{"compound": "CdSnSiO5", "space_group": "C2/c", "system": "uniaxial strain ε = -0.8% along [001]", "method": "r²SCAN+SOC", "theoretical smallest valence-to-conduction band gap at the same k-point [eV]": 3.175}
{"compound": "MoGe", "space_group": "Pm-3m", "method": "HSE06", "remark": "doubtful", "avg. Fermi velocity v_F [10⁵ m/s]": 5.116}
{"compound": "BaSr3O4", "space_group": "Pm-3m", "system": "at 4 GPa", "method": "PBEsol", "theoretical smallest valence-to-conduction band gap at the same k-point [eV]": 2.160}
{"compound": "Ti4PtCu", "space_group": "P4/mmm", "method": "HSE06", "softest optical mode frequency at q = 0 (negative if unstable) [cm^-1]": 101.5}
{"compound": "Ti5Mo", "space_group": "Cmmm", "method": "BEEF-vdW", "theoretical energy band gap [eV]": 0.00}
{"compound": "MgAg2SnSe4", "space_group": "I-42m", "method": "r2SCAN", "E_form [eV per atom]": -0.58}
{"compound": "AlInN2", "space_group": "P-4m2", "method": "PET-OMAD-S (machine-learned potential)", "θ_D^el [K]": 504.7}
{"compound": "Pb5GeSe6", "space_group": "C2/m", "method": "LDA", "remark": "doubtful: the gap is so narrow that the bands may be inverted", "electron band mass [m₀]": 0.11}
{"compound": "CaRhAg", "space_group": "Imma", "method": "LDA", "remark": "doubtful: it includes the strain energy of another functional's geometry", "E_form [eV per atom]": -0.31}
{"compound": "MgGa2SiN4", "space_group": "I-42m", "system": "biaxial ε_∥ = -1.5%, (001) plane", "method": "GW (G₀W₀@r²SCAN)", "theoretical smallest valence-to-conduction band gap at the same k-point [eV]": 4.834}
{"compound": "Zr3S3Se2Te", "space_group": "Cm", "system": "+0.75% biaxial strain in the (001) plane", "method": "r²SCAN+D3(BJ)", "cell volume per atom [Å^3/atom]": 25.7}
{"compound": "RaMgPH", "space_group": "P3m1", "system": "ε_biax = +1% in the (0001) plane, all other strains zero", "method": "AK13", "direction-averaged optical dielectric constant": 5.584, "static refractive index n(0) averaged over directions": 2.363, "birefringence (n_e − n_o)": -0.077}
{"compound": "MgV2S6", "space_group": "C2/m", "system": "biaxial ε_∥ = +3%, (001) plane", "method": "r2SCAN", "unit cell dimension a [Å]": 12.15, "b-axis lattice constant [Å]": 4.320, "lattice parameter c [Å]": 8.357, "mass per unit volume [g/cc]": 2.459, "mean nearest-neighbour (NN) spacing [Å]": 2.201, "shortest S–X distance (X in the first shell) [Å]": 2.072}
{"compound": "InGa3P4", "space_group": "P3m1", "system": "biaxial ε_∥ = -2.4%, (10-10) plane", "method": "GFN1-xTB (tight binding)", "cell volume per atom [Å^3/atom]": 22.5}
{"compound": "NaGeO6I", "space_group": "P312", "system": "biaxial ε_∥ = -2%, (0001) plane", "method": "HSE06", "unit cell dimension a [Å]": 4.896, "lattice parameter c [Å]": 5.333, "mass per unit volume [g/cc]": 4.778, "mean nearest-neighbour (NN) spacing [Å]": 1.929, "shortest I–X distance (X in the first shell) [Å]": 1.864, "longest I–X distance (X = first-shell neighbor) [Å]": 1.864}
{"compound": "InGaSb2", "space_group": "P3m1", "experimental value": "Ga0.5In0.5Sb (alloy, F-43m): thermal conductivity 0.053 W/(cm K) (polycrystal, 300 K)", "method": "PBEsol", "remark": "doubtful", "lattice thermal conductivity κ_L along c at 300 K [W/m·K]": 6.999}